Calculated properties

1. tetragonal Ga2Ti6C (space group P4/mmm): r²SCAN theoretical density 5.34 g/cm^3, ΔE vs. competing phases 36 meV atom⁻¹, E_coh per atom 5.14 eV atom⁻¹, density of states at the Fermi energy 0.70 per eV per atom
2. chalcopyrite magnesium germanium arsenide: DD-r2SCANH with spin-orbit coupling calculated E_gap 1.67 eV
3. tetragonal GaMg (space group I41/a): r²SCAN formation energy from the elements -0.17 eV atom⁻¹; vs experimental value: formation enthalpy -21.07 kJ/mol (derived from measured fusion and liquid mixing enthalpies, fusion and mixing calorimetry)
4. monoclinic WSc2C2 (space group C2/c): r²SCAN V/N 14.0 Å³ per atom
5. monoclinic W4Bi2SrO16 (space group C2/c): r2SCAN+rVV10 shear modulus G 32 GPa, Young's modulus (Y) 84 GPa
6. monoclinic sodium cyanate (space group Cm): HSE calculated lowest direct bandgap 6.27 eV
7. orthorhombic Zn8Pt2Pd (space group Immm): r²SCAN shear modulus G 32 GPa, Young's modulus (Y) 89 GPa
8. tetragonal Ga2Ti6N (space group P4/mmm): r²SCAN largest site-resolved magnetic moment 0.67 Bohr magnetons, μ_0M 0.00 T, absolute DOS spin polarization at E_F 0.00 %, FM stabilisation energy against the most favourable competing order -12 meV per magnetic atom